First-principles data

Compound & Symmetry & Theory & Electron effective mass [m₀] \\
\hline
Zn3Se2Te & P3m1 & DFT (r2SCAN) & 0.12 \\